compound, case, functional, remark, result
gaseous Zr(MeCp)(NMe2)3, -, PBE0-D3(BJ), -, shortest Zr-C bond in the coordination sphere of the central atom 2.544 Å; longest center-to-ligand Zr-C distance 2.569 Å; shortest Zr-N bond in the coordination sphere of the central atom 2.056 Å; longest center-to-ligand Zr-N distance 2.069 Å; central Zr atomic charge from intrinsic atomic orbitals 1.36 e; atoms-in-molecules (AIM) charge of the central Zr atom 2.32 e
gaseous ZrCp2Cl⁻, "singlet, anion of: chlorobis(cyclopentadienyl)zirconium", ωB97X-D3(BJ), a ground state's spin is unsure, minimum Zr–C distance between central atom and ligand 2.380 Å; center-to-ligand d_max(Zr–C) 2.525 Å; Zr–Cl distance 2.523 Å; θ(Cl-Zr-Cp) 111 deg; Cp–Zr–Cp bond angle 139 deg
gaseous ZrCpMe2⁺, "singlet, cation of: (cyclopentadienyl)dimethylzirconium", ωB97X-D3(BJ), -, minimum Zr–C distance between central atom and ligand 2.160 Å; center-to-ligand d_max(Zr–C) 2.461 Å; C–Zr–C angle 103 deg; θ(C-Zr-Cp) 110 deg
gaseous Zr(CH3O)(MeCp)2(CH3), -, PBE0-D3(BJ), -, "r_min(Zr–C) from the Zr center to the ligand 2.281 Å; d_max(Zr-C), central Zr to ligand C 2.57 Å; d(Zr-O), central atom to ligand 1.94 Å; net atomic charge of the central Zr (IAO analysis) 1.34 e; Bader atomic charge at the Zr centre 2.21 e"
gaseous ZrCp2Cl2⁺, "doublet, cation of: dichlorobis(cyclopentadienyl)zirconium", ωB97X-D3(BJ), -, minimum Zr–C distance between central atom and ligand 2.478 Å; center-to-ligand d_max(Zr–C) 2.596 Å; r(Zr-Cl) (center to ligand) 2.340 Å; Cl–Zr–Cl angle 100 deg; smallest angle at Zr between Cl and a Cp ring centroid 107 deg; largest Cl–Zr–Cp(centroid) angle 111 deg
gaseous ZrCp(OH), name: (cyclopentadienyl)(hydroxo)zirconium, ωB97X-D3(BJ), -, minimum Zr–C distance between central atom and ligand 2.447 Å; center-to-ligand d_max(Zr–C) 2.551 Å; Zr–O distance 1.951 Å; cyclopentadienyl–zirconium–oxygen angle 174 deg
gaseous Zr(MeCp)(OEt)3, -, PBE0-D3(BJ), -, shortest Zr-C bond in the coordination sphere of the central atom 2.532 Å; longest center-to-ligand Zr-C distance 2.560 Å; r(Zr-O) between the central atom and the ligand 1.934 Å; central Zr atomic charge from intrinsic atomic orbitals 1.51 e; atoms-in-molecules (AIM) charge of the central Zr atom 2.50 e